Computed values

[DFT (PBEsol)] BaSrLaRuO6 (R3) (remark: not the ground state; doubtful: two programs disagree under PBEsol): largest on-site spin moment = 1.672 μB
[PET-OMat-S (machine-learned potential)] Ti4PtAg (P4/mmm, #123) (remark: without LO-TO splitting): highest-frequency Γ mode without LO–TO splitting = 299 1/cm